Simulation summary

Compound; Case; Method; Remark; Isotropic component of the ⁹¹Zr hyperfine tensor [MHz]
monoclinic ZrO2; C-for-O substitution next to an O-site vacancy, charge +1, spin 1/2, on the O site with 4 Zr at a mean 2.21 Å and the O site with 3 Zr at a mean 2.09 Å, about C1 symmetry, nucleus: Zr with 6 O at 2.06 to 2.32 Å and 1 C at 2.39 Å, 2.39 Å from the atom with the most spin; PBEsol on HSE06 geometries; "this charge is never the stable one; the isotropic part is numerically unsure by about 3 MHz; the isotropic part lacks core polarization"; -13.2